Simulation summary

We ran HSE on an Y monovacancy in tetragonal yttrium oxide fluoride [P4/nmm] and found that its trap level Et − Ev (3+/2+) is 0.93 eV and its trap depth Ec − Et (3+/2+) is 5.71 eV.